First-principles data

dissociation of adsorbed CH3N(CH2)CH3 into adsorbed CH3N(CH)CH3 and H on Cu(111)
functional: optB88-vdW//rev-vdW-DF2
remark: the same calculation in rev-vdW-DF2 missed its lab check
activation barrier from the adsorbed reactant: 1.16 eV

*Al(CH3)ClF → *Al(CH3)Cl + *F on Al3Ta(110) (Al-terminated)
functional: rev-vdW-DF2
remark: this method missed its lab check; the top lies below the separated reactants or products
activation barrier from the adsorbed reactant: 0.60 eV
energy of the transition state relative to the gas-phase reactant: -1.45 eV

dissociation of adsorbed CH2OH into adsorbed HCHO and H on Ir(111)
functional: RPBE//rev-vdW-DF2
activation barrier from the adsorbed reactant: 0.77 eV

RuO2(a) → RuO(a) + O(a) on the Ru(0001) surface with a preadsorbed oxygen density of 3.9 atoms/nm², supercell area of 1.02 nm²
functional: r²SCAN+rVV10//rev-vdW-DF2
remark: the same calculation in rev-vdW-DF2 missed its lab check on clean surfaces' barriers; the layer rearranges into a higher form than its reference, and a lower one may exist
activation barrier from the adsorbed reactant: 0.53 eV
reverse activation barrier from the separately adsorbed products: 0.32 eV

the reaction H2O* → OH* + H* on Rh(111) precovered with 7.9 O per nm², 1.01 nm² cell
functional: optB88-vdW//rev-vdW-DF2
remark: the same calculation in rev-vdW-DF2 missed its lab check on clean surfaces' barriers; the layer rearranges into a higher form than its reference, and a lower one may exist; the barrier may be too high, as the path starts above the reactants' lowest state; the search may have missed a lower arrangement of the layer
activation barrier from the adsorbed reactant: 2.11 eV
reverse activation barrier from the separately adsorbed products: 1.04 eV

the reaction cyclo[C(CH3)(SiI2)CHCHCHCH]* → (MeCp)* + SiI2* on Si-terminated PtSi(011) (axes b < a < c)
functional: rev-vdW-DF2
remark: this method missed its lab check
activation barrier from the adsorbed reactant: 1.33 eV

the reaction SiBr2CH3* → SiBrCH3* + Br* on Si-terminated tetragonal MoSi2(112)
functional: r²SCAN+rVV10//rev-vdW-DF2
remark: the same calculation in rev-vdW-DF2 missed its lab check
activation barrier from the adsorbed reactant: 0.58 eV

CH2C* → CHC* + H* on Si-terminated HfSi(210) (b < c < a)
functional: rev-vdW-DF2
remark: this method missed its lab check
activation barrier from the adsorbed reactant: 1.04 eV

decomposition of adsorbed SiH2Cl2 to adsorbed SiH2Cl and adsorbed Cl on silicon-terminated CoSi2(111) with 16.1 preadsorbed silicon atoms per square nanometer, supercell area of 1.12 nm²
functional: RPBE//rev-vdW-DF2
remark: the reactant is unbound in this method, so this means little
activation barrier from the adsorbed reactant: 0.98 eV

dissociation of adsorbed NHN into adsorbed N2 and H on Mo(321)
functional: optB88-vdW//rev-vdW-DF2
remark: the same calculation in rev-vdW-DF2 missed its lab check
activation barrier from the adsorbed reactant: 0.72 eV

elementary step cyclo[C(CH2CH3)(SiI2)CHCHCHCH]* → C5H4Et* + SiI2* on CsCl-type RuSi(110) (Ru/Si termination)
functional: optB88-vdW//rev-vdW-DF2
remark: the same calculation in rev-vdW-DF2 missed its lab check
activation barrier from the adsorbed reactant: 1.13 eV

*SiClI2 → *SiI2 + *Cl on NbSi2(10-12) (Si-terminated)
functional: r²SCAN+rVV10//rev-vdW-DF2
remark: the same calculation in rev-vdW-DF2 missed its lab check
activation barrier from the adsorbed reactant: 0.38 eV

decomposition of Ir(CH2CHCH2)3* to Ir(CH2CHCH2)2(CH2CHCH)* + H* over Al/Ir-terminated IrAl(110) in the presence of coadsorbed CH2CHCH2 (2.8 nm⁻²), supercell area of 1.79 nm²
functional: RPBE//rev-vdW-DF2
remark: the reactant is unbound in this method, so this means little
activation barrier from the adsorbed reactant: 1.27 eV

elementary step CH3C(CH2)NCCH3* + * → CH3CNC(CH2)CH2* + H* on θ-CuAl2(001) with Al termination
functional: RPBE//rev-vdW-DF2
activation barrier from the adsorbed reactant: 1.32 eV

reaction Rh(CO)* → Rh* + CO* on Si-terminated MnP-type RhSi(011) (axes b < a < c)
functional: r²SCAN+rVV10//rev-vdW-DF2
remark: the same calculation in rev-vdW-DF2 missed its lab check
activation barrier from the adsorbed reactant: 1.32 eV

Ti(CH3)Cl3* decomposition to TiCl3* + CH3* on an Al-terminated γ-TiAl(110) slab
functional: RPBE//rev-vdW-DF2
activation barrier from the adsorbed reactant: 0.66 eV
energy of the transition state relative to the gas-phase reactant: -0.48 eV

*CH3C(CH)CH → *CH3C(C)CH + *H on Mo3Si(110) (Si-terminated)
functional: rev-vdW-DF2
remark: this method missed its lab check
activation barrier from the adsorbed reactant: 0.72 eV

the reaction HCHO* → CH2* + O* on Mo/N-terminated β-Mo2N(001)
functional: optB88-vdW//rev-vdW-DF2
remark: the same calculation in rev-vdW-DF2 missed its lab check
activation barrier from the adsorbed reactant: 0.97 eV
energy of the transition state relative to the gas-phase reactant: -1.31 eV

splitting of CH2OH* into CH2* + OH* on the mixed cobalt/silicon-terminated CoSi(100) surface
functional: optB88-vdW//rev-vdW-DF2
remark: the same calculation in rev-vdW-DF2 missed its lab check
activation barrier from the adsorbed reactant: 0.15 eV

CNH_ads → CN_ads + H_ads on silicon-terminated tetragonal WSi2(112)
functional: RPBE//rev-vdW-DF2
remark: the surface itself rearranges
activation barrier from the adsorbed reactant: 0.80 eV

*SiH2F → *SiHF + *H on the Si/Ti-terminated Ti5Si3(0001) facet
functional: optB88-vdW//rev-vdW-DF2
remark: the same calculation in rev-vdW-DF2 missed its lab check; the program warned about an electronic state
activation barrier from the adsorbed reactant: 0.50 eV

reaction Rh(CH3CH(CH2)CH3)F* → Rh(CH3CH(CH2)CH3)* + F* on Al/Rh-terminated RhAl(110)
functional: RPBE//rev-vdW-DF2
activation barrier from the adsorbed reactant: 0.05 eV

*AlH3Cl → *AlH3 + *Cl on the Al/Sc-terminated Al3Sc(111) facet
functional: r²SCAN+rVV10//rev-vdW-DF2
remark: the same calculation in rev-vdW-DF2 missed its lab check
activation barrier from the adsorbed reactant: 0.25 eV

loss of one H atom from adsorbed CHNH2 to the surface, forming CNH2* and H*, on Si-terminated TiSi2 (C54) (111)
functional: rev-vdW-DF2
remark: this method missed its lab check
activation barrier from the adsorbed reactant: 0.86 eV

reaction Ta(NH3)Cp(CO)2* → TaCp(CO)2* + NH3* on N-terminated ε-TaN(10-11)
functional: optB88-vdW//rev-vdW-DF2
remark: the same calculation in rev-vdW-DF2 missed its lab check; a bond is so stretched that an adsorbate may be little more than its pieces; a pose with a barely broken bond is lower; the barrier may be far too high, as the path may not begin at the reactant's lowest pose; only an estimate, as no saddle converged
activation barrier from the adsorbed reactant: 0.27 eV

reaction CHC(a) → C2(a) + H(a) on IrSi(011), Si termination, b < a < c axis convention
functional: rev-vdW-DF2
remark: this method missed its lab check
activation barrier from the adsorbed reactant: 1.90 eV

dissociation of adsorbed CH3N(CH3)CHC(CH2)O into adsorbed CH3N(CH2)CHC(CH2)O and an adsorbed H atom on Ni-terminated δ-Ni2Si(100) (axes b < a < c)
functional: RPBE//rev-vdW-DF2
activation barrier from the adsorbed reactant: 1.12 eV